## La2Au8InAg [No. 115], m/n superlattice, m = 1, n = 1
HSE06 results
density of states within about 0.4 eV of the Fermi level: 0.381 states/eV per atom

## NbAsP [No. 13], m/n superlattice, m = 2, n = 2
PET-MAD-S 1.6 (machine-learned potential) results
shear modulus (Hill average): 76.04 GPa
Young's modulus (Hill average): 187.3 GPa
Poisson's ratio (Hill average): 0.232
longitudinal speed of sound in a polycrystal: 5.845 km/s
transverse speed of sound in a polycrystal: 3.454 km/s
elastic Debye temperature: 440.8 K

## FeNi2W [No. 123]
HSE12s results
calculated band gap: 0.0 eV

## ordered Cs0.5Rb0.5MgSb [No. 99]
EV93 results
calculated band gap: 1.1 eV